- anti-Th3P4-type La4Sb3: PBEsol density 6.99 g/cm³, states at Fermi level 1.12 per eV per atom
- YInS3 (R-3): r2SCAN+rVV10 density 4.23 g/cm³, energy above competing phases 51 meV/atom, cohesive energy 4.80 eV/atom
- Cs3TlF6 (P21/c, monoclinic): r2SCAN density 5.05 g/cm³, energy above competing phases -15 meV/atom, cohesive energy 3.59 eV/atom
- ScAuSi (P63mc, hexagonal): r2SCAN density 8.41 g/cm³, energy above competing phases -54 meV/atom, cohesive energy 4.82 eV/atom, states at Fermi level 0.15 per eV per atom
- LiMgCd (Pnma): r2SCAN density 4.03 g/cm³, energy above competing phases 32 meV/atom, cohesive energy 1.63 eV/atom, states at Fermi level 0.36 per eV per atom
- HgIn (R-3m, rhombohedral): PBEsol density 10.64 g/cm³, states at Fermi level 0.41 per eV per atom
- SrTl4 (I4/m, tetragonal): r2SCAN density 9.85 g/cm³, energy above competing phases 33 meV/atom, cohesive energy 2.26 eV/atom, states at Fermi level 0.41 per eV per atom
- K2CaSnCl6 (Fm-3m, cubic): r2SCAN+rVV10 density 2.34 g/cm³, energy above competing phases 108 meV/atom, cohesive energy 3.58 eV/atom
- Cu3Te2S (Amm2, orthorhombic): PBEsol density 6.35 g/cm³, states at Fermi level 0.31 per eV per atom
- paraelectric antimony sulphoiodide: r2SCAN+rVV10 density 5.17 g/cm³, energy above competing phases -39 meV/atom, cohesive energy 2.82 eV/atom; vs measured: density 5.33 g/cm³ (308 K, X-ray)
- NaZnScSe3 (R3m, rhombohedral): r2SCAN density 4.45 g/cm³, energy above competing phases 26 meV/atom, cohesive energy 3.85 eV/atom
- lead monosulfide (P63/mmc, hexagonal): r2SCAN density 7.34 g/cm³, energy above competing phases 67 meV/atom; vs measured: PbS (cubic, Fm-3m): density 7.5 g/cm³
- ZrNi2Si2 (I4/mmm, tetragonal): r2SCAN density 6.48 g/cm³, energy above competing phases -48 meV/atom, cohesive energy 5.71 eV/atom, states at Fermi level 0.51 per eV per atom
- ReSi7 (P-43m, cubic): r2SCAN density 3.89 g/cm³, energy above competing phases 512 meV/atom, cohesive energy 4.66 eV/atom, states at Fermi level 0.30 per eV per atom
- Li8ThO6 (R-3): r2SCAN density 4.18 g/cm³, energy above competing phases 59 meV/atom, cohesive energy 4.74 eV/atom
- AuSH (Aem2, orthorhombic): r2SCAN+D4 density 7.02 g/cm³, energy above competing phases -21 meV/atom
- TiInSnB (P-3m1, trigonal): r2SCAN density 6.87 g/cm³, energy above competing phases 106 meV/atom, cohesive energy 4.55 eV/atom, states at Fermi level 0.36 per eV per atom
- NaAgO (Cmme): r2SCAN density 5.32 g/cm³, energy above competing phases 23 meV/atom, cohesive energy 3.14 eV/atom
- AgVO3 (R3c): r2SCAN+rVV10 density 6.25 g/cm³, energy above competing phases 76 meV/atom, cohesive energy 5.14 eV/atom; vs measured: AgVO3 (orthorhombic): density 5200 kg/m³
- Pa3P4 (I-43d, cubic): r2SCAN density 9.52 g/cm³, energy above competing phases -27 meV/atom, cohesive energy 6.03 eV/atom, states at Fermi level 1.37 per eV per atom
- Zr4Si3Sb5 (P-4m2, tetragonal): r2SCAN+rVV10 density 6.94 g/cm³, energy above competing phases 17 meV/atom, cohesive energy 5.02 eV/atom, states at Fermi level 0.29 per eV per atom
- NdTiGe (P4/nmm): r2SCAN density 6.46 g/cm³, energy above competing phases 8 meV/atom, states at Fermi level 0.73 per eV per atom
- NaAuSe (I4/mmm, tetragonal): r2SCAN+rVV10 density 5.75 g/cm³, energy above competing phases 92 meV/atom, cohesive energy 3.15 eV/atom
- YbZnSi (P-6m2, hexagonal): r2SCAN density 7.40 g/cm³, energy above competing phases 27 meV/atom, cohesive energy 3.30 eV/atom, states at Fermi level 1.47 per eV per atom